First-principles data

In-Zn-O in the amorphous phase (In:Zn at. ratio 5:1), In atom (bonded to 5 O; 3.39 Å from the defect) at an O vacancy (charge +2; the missing O was bonded to 3 In and 1 Zn; nearest metals Zn at 2.5 Å, In at 2.6 Å, In at 2.7 Å, In at 2.7 Å and In at 3.0 Å)
functional: r²SCAN
remark: not checked against measurements; a learned potential made the glass; without the cell's charged background, about 0.2 eV higher per unit of positive charge; with the core hole its sign may differ
In 1s BE shift (initial state only) vs. mean In BE of the defect-free film: 0.41 eV
initial-state indium 1s core-electron binding energy minus that of the same atom without the defect: 0.14 eV

InGaZnO<sub>4</sub> in the amorphous phase, In atom (neighbours O at 2.07, 2.23, 2.23, 2.23 and 2.25 Å; H at 1.87 Å; nearest metal Ga at 3.02 Å; 1.87 Å from the defect) at interstitial H (charge -1; as H on metal; nearest metals Ga at 1.9 Å, In at 1.9 Å, Ga at 3.2 Å, Ga at 3.2 Å and Ga at 3.4 Å)
functional: r²SCAN
remark: not checked against measurements; a learned potential made the glass; usually not the lowest form at this charge; includes a lasting rearrangement of the glass; without the cell's charged background, about 0.2 eV higher per unit of positive charge; with the core hole its sign may differ
In 1s BE shift (initial state only) vs. mean In BE of the defect-free film: 0.03 eV
initial-state indium 1s core-electron binding energy minus that of the same atom without the defect: -0.29 eV